AuSn2In (I4/mmm), on the lattice of AuAg2In
functional: DFT-PBEsol
remark: doubtful
mean magnitude of the group velocity on the Fermi surface: 13.91 10⁵ m/s

Hg2MgSeTe2 (Cm)
functional: PET-OMat-S (machine-learned potential)
minimum optical phonon frequency ω_min at the Γ point (imaginary modes negative): 22.19 cm⁻¹
average κL at 300 K: 0.842 W/m-K
isotropic average of the lattice thermal conductivity tensor at 300 K in the absence of isotopic disorder: 0.844 W/m-K

W2RuPt (I4/mmm)
functional: DFT-PBEsol
electronic DOS in a window of about ±0.2 eV centered on the Fermi energy: 0.455 states/eV per atom
mean magnitude of the group velocity on the Fermi surface: 6.859 10⁵ m/s
VRH shear modulus G: 178.4 GPa
E_Hill: 454.3 GPa
elastic stiffness constant C11: 469.4 GPa
elastic stiffness constant C12: 312.0 GPa

CoAuSn4 (P4/mmm)
functional: HSEsol
electronic DOS in a window of about ±0.2 eV centered on the Fermi energy: 0.385 states/eV per atom

V2Al3 (C2/m)
functional: DFT (LDA)
electronic DOS in a window of about ±0.2 eV centered on the Fermi energy: 0.410 states/eV per atom

Hf2Mo (Cmcm), uniaxial strain ε = +2% along [010]
functional: DFT-PBEsol
minimum optical phonon frequency ω_min at the Γ point (imaginary modes negative): 73.73 cm⁻¹

ZrIrPtNi (Pmmm)
functional: MACE-MPA-0 (machine-learned potential)
V/N: 15 Å3/atom

Zn3S2Te (P3m1), ε_biax = -1% in the (0001) plane
functional: Stillinger-Weber (force field)
energy relative to the unstrained structure: 3.133 meV atom⁻¹
average in-plane stress (tensile positive): -2.222 GPa